Compound	Symmetry	Method	E$_{hull}$ [meV per atom]	Cohesion energy [eV atom⁻¹]	Calculated density [g cm⁻³]	SOC-corrected formation energy [eV atom⁻¹]
Na$_{4}$Y$_{3}$BiS$_{8}$	R$\bar{3}$m	DFT-r2SCAN	1	4.49	3.72	-1.805